In2Se3 in P-3m1
functional: the RPA on a reaction (on r2SCAN's orbitals)
RPA reaction energy for release of solid Se: 0.59 eV per Se atom

Al2MgSe4 in P-3m1, reaction: release_Se
functional: the RPA on a reaction (on r2SCAN's orbitals)
RPA reaction energy for release of solid Se: 1.82 eV per Se atom